Simulation summary

Task: estimate the r2SCAN result for SrPdO3 [P6_3mc, hexagonal].
Answer: absolute value of the nuclear quadrupole coupling constant of oxygen 7.93 MHz and O NQR frequency ν_NQR (highest line) 2.36 MHz

Task: estimate the r2SCAN result for NbPd2Pt [I4/mmm, tetragonal].
Answer: absolute value of the nuclear quadrupole coupling constant of palladium 24.3 MHz and Pd NQR frequency ν_NQR (highest line) 7.28 MHz

Task: estimate the r²SCAN+rVV10 result for ZnGaSb2 [I-42d, tetragonal].
Answer: absolute value of the nuclear quadrupole coupling constant of gallium 0.611 MHz, Ga NQR frequency ν_NQR (highest line) 0.305 MHz, principal EFG component Vzz at the Sb site 5.77 ×10²¹ V/m², EFG asymmetry (Sb) 0.78, absolute value of the nuclear quadrupole coupling constant of antimony 75.8 MHz and Sb NQR frequency ν_NQR (highest line) 20.8 MHz

Task: estimate the r2SCAN result for MgNiSi [I4/mmm, tetragonal].
Answer: absolute value of the nuclear quadrupole coupling constant of nickel 7.11 MHz, Ni NQR frequency ν_NQR (highest line) 3.60 MHz, principal EFG component Vzz at the Si site 0.48 ×10²¹ V/m² and EFG asymmetry (Si) 0.00

Task: estimate the r²SCAN+rVV10 result for ZrH2Cl3 [P6_3/mmc, hexagonal].
Answer: absolute value of the nuclear quadrupole coupling constant of hydrogen 0.224 MHz, H NQR frequency ν_NQR (highest line) 0.168 MHz, principal EFG component Vzz at the Cl site -4.05 ×10²¹ V/m², EFG asymmetry (Cl) 0.38, absolute value of the nuclear quadrupole coupling constant of chlorine 7.99 MHz and Cl NQR frequency ν_NQR (highest line) 4.09 MHz

Task: estimate the r2SCAN result for Ca2IrCuAl [Imm2, orthorhombic].
Answer: absolute value of the nuclear quadrupole coupling constant of copper 44.3 MHz, Cu NQR frequency ν_NQR (highest line) 23.0 MHz, principal EFG component Vzz at the Al site 3.89 ×10²¹ V/m², EFG asymmetry (Al) 0.57, absolute value of the nuclear quadrupole coupling constant of aluminum 13.8 MHz and Al NQR frequency ν_NQR (highest line) 3.92 MHz

Task: estimate the r2SCAN result for Zn3GaO4 [I-42m, tetragonal].
Answer: absolute value of the nuclear quadrupole coupling constant of oxygen 1.73 MHz and O NQR frequency ν_NQR (highest line) 0.519 MHz

Task: estimate the r2SCAN result for SrLaIn2 [Pmmm, orthorhombic].
Answer: absolute value of the nuclear quadrupole coupling constant of lanthanum 34.4 MHz, La NQR frequency ν_NQR (highest line) 6.64 MHz, principal EFG component Vzz at the In site -14.6 ×10²¹ V/m², EFG asymmetry (In) 0.07, absolute value of the nuclear quadrupole coupling constant of indium 272 MHz and In NQR frequency ν_NQR (highest line) 45.4 MHz

Q: What does r2SCAN give for BaBiTeO6 [P312, trigonal]?
A: The absolute value of the nuclear quadrupole coupling constant of oxygen is 6.50 MHz and the O NQR frequency ν_NQR (highest line) is 1.81 MHz.

Q: What does r²SCAN+rVV10 give for Cs3InBi2 [Ibam, orthorhombic]?
A: The absolute value of the nuclear quadrupole coupling constant of bismuth is 629 MHz and the Bi NQR frequency ν_NQR (highest line) is 105 MHz.

Task: estimate the r2SCAN result for Ti5Ta2Nb [Fmm2, orthorhombic].
Answer: absolute value of the nuclear quadrupole coupling constant of niobium 40.1 MHz and Nb NQR frequency ν_NQR (highest line) 6.16 MHz

Q: What does r2SCAN give for ScCu2Au [Pmmn]?
A: The absolute value of the nuclear quadrupole coupling constant of copper is 7.02 MHz and the Cu NQR frequency ν_NQR (highest line) is 3.59 MHz.

Task: estimate the r²SCAN+rVV10 result for Li2BaSiSe4 [I-42m].
Answer: absolute value of the nuclear quadrupole coupling constant of barium 12.0 MHz, Ba NQR frequency ν_NQR (highest line) 6.02 MHz, principal EFG component Vzz at the Si site 0.166 ×10²¹ V/m², EFG asymmetry (Si) 0.00, principal EFG component Vzz at the Se site 26.1 ×10²¹ V/m² and EFG asymmetry (Se) 0.04

Task: estimate the r2SCAN result for Sr2Au4ZnGe3 [P-4m2, tetragonal].
Answer: absolute value of the nuclear quadrupole coupling constant of zinc 2.83 MHz and Zn NQR frequency ν_NQR (highest line) 0.850 MHz

Task: estimate the r2SCAN result for HfTaC [Pnma, orthorhombic].
Answer: absolute value of the nuclear quadrupole coupling constant of tantalum 458 MHz, Ta NQR frequency ν_NQR (highest line) 98.1 MHz, principal EFG component Vzz at the C site -0.31 ×10²¹ V/m² and EFG asymmetry (C) 0.39

Q: What does r2SCAN give for LiLaF4 [I4_1/a, tetragonal]?
A: The absolute value of the nuclear quadrupole coupling constant of lanthanum is 39.1 MHz, the La NQR frequency ν_NQR (highest line) is 8.37 MHz, the principal EFG component Vzz at the F site is -2.44 ×10²¹ V/m² and the EFG asymmetry (F) is 0.17.

Q: What does r2SCAN give for ScNiC2 [P4/nmm, tetragonal]?
A: The absolute value of the nuclear quadrupole coupling constant of nickel is 3.61 MHz and the Ni NQR frequency ν_NQR (highest line) is 1.80 MHz.

Q: What does r2SCAN give for LaNiAs2 [I-4m2]?
A: The absolute value of the nuclear quadrupole coupling constant of nickel is 4.49 MHz, the Ni NQR frequency ν_NQR (highest line) is 2.24 MHz, the principal EFG component Vzz at the As site is 19.0 ×10²¹ V/m², the EFG asymmetry (As) is 0.20, the absolute value of the nuclear quadrupole coupling constant of arsenic is 143 MHz and the As NQR frequency ν_NQR (highest line) is 71.9 MHz.

Task: estimate the r2SCAN result for ScMgIn [P63/mmc].
Answer: absolute value of the nuclear quadrupole coupling constant of magnesium 6.53 MHz, Mg NQR frequency ν_NQR (highest line) 1.96 MHz, principal EFG component Vzz at the In site 7.14 ×10²¹ V/m², EFG asymmetry (In) 0.00, absolute value of the nuclear quadrupole coupling constant of indium 133 MHz and In NQR frequency ν_NQR (highest line) 22.2 MHz

Q: What does r2SCAN give for NaBaBO3 [C2/m, monoclinic]?
A: The absolute value of the nuclear quadrupole coupling constant of boron is 2.58 MHz and the B NQR frequency ν_NQR (highest line) is 1.29 MHz.

Q: What does r2SCAN give for Hf4InAsN2 [P-6m2, hexagonal]?
A: The absolute value of the nuclear quadrupole coupling constant of arsenic is 17.8 MHz, the As NQR frequency ν_NQR (highest line) is 8.88 MHz, the principal EFG component Vzz at the N site is -0.36 ×10²¹ V/m², the EFG asymmetry (N) is 0.00, the absolute value of the nuclear quadrupole coupling constant of nitrogen is 0.177 MHz and the N NQR frequency ν_NQR (highest line) is 0.133 MHz.

Q: What does r2SCAN give for CaPdBi [Pnma, orthorhombic]?
A: The absolute value of the nuclear quadrupole coupling constant of palladium is 58.9 MHz, the Pd NQR frequency ν_NQR (highest line) is 17.6 MHz, the principal EFG component Vzz at the Bi site is 27.5 ×10²¹ V/m², the EFG asymmetry (Bi) is 0.06, the absolute value of the nuclear quadrupole coupling constant of bismuth is 281 MHz and the Bi NQR frequency ν_NQR (highest line) is 46.8 MHz.

Task: estimate the r²SCAN+rVV10 result for KGe2SbBr8 [P-1, triclinic].
Answer: absolute value of the nuclear quadrupole coupling constant of germanium 39.2 MHz, Ge NQR frequency ν_NQR (highest line) 6.45 MHz, principal EFG component Vzz at the Sb site -4.84 ×10²¹ V/m², EFG asymmetry (Sb) 0.89, absolute value of the nuclear quadrupole coupling constant of antimony 63.5 MHz and Sb NQR frequency ν_NQR (highest line) 17.1 MHz

Q: What does r²SCAN+U give for Sr4Ti3VO12 [I4/mmm, tetragonal]?
A: The absolute value of the nuclear quadrupole coupling constant of vanadium is 12.0 MHz and the V NQR frequency ν_NQR (highest line) is 2.55 MHz.